First-principles data

- monoclinic SnGe4O9 (C2, no. 5): hybrid DFT (HSE06) calculated least direct gap 4.79 eV, calculated band gap with spin-orbit coupling 4.63 eV
- cubic SrIn2O4 (Fd-3m, no. 227): DFT (r2SCAN) magnetic moment 0.00 μB/atom
- DyCoSn2 (P4/nmm): r2SCAN+rVV10 elongation of the equilibrium shape 1.3, flatness of the equilibrium shape 1, mean surface energy of the equilibrium shape 1.17 J/m², formation energy of a 5 nm particle -0.228 eV per atom, sphericity of the equilibrium shape 0.95
- Lu2FeCo2 (Immm): DFT (r2SCAN) surface energy of the lowest termination of the easiest face 1.10 J/m², work function of the lowest termination of the easiest face 3.53 eV
- tetragonal ScIn2Sn (P4/mmm, no. 123): DFT (r2SCAN) density 7.02 g/cm³, energy above competing phases 38 meV/atom, cohesive energy 3.37 eV/atom, states at Fermi level 0.45 per eV per atom
- trigonal CaZn2N2 (P-3m1, no. 164): an optimally tuned hybrid (PBE-based, with a spin-orbit correction) calculated excess of the least direct gap over the band gap, by the optimally tuned hybrid 0.00 eV
- trigonal CaZn2F6 (P-31m, no. 162): a search for hops corrected in HSE06 (with a learned potential, which alone relaxed some or all structures) migration barrier for F by vacancies in all three directions, by HSE06 0.852 eV
- orthorhombic CaGa2B2O7 (Cmcm, no. 63): DD-r2SCANH with spin-orbit coupling excess of the least direct gap over the band gap by DD-r2SCANH 0.00 eV
- orthorhombic Sr23Hf4OsO32 (Cmmm, no. 65): DFT (r2SCAN) magnetic moment 0.00 μB/atom
- Gd3InSi (Cmmm): DFT (r2SCAN) largest atomic moment 7.55 μB, magnetisation 2.07 T, size of the spin polarisation at Fermi level 24 %, lead of parallel spins over the best other order 55 meV per magnetic atom
- orthorhombic V5Au (Cmmm, no. 65): DFT (r2SCAN) formation energy -0.06 eV/atom
- orthorhombic BaCuSn3(131) surface (Cmmm, no. 65): DFT (r2SCAN) (remark: on (131), N next to Ba, H to Sn) energy of NH3's fragments side by side in r2SCAN 0.19 eV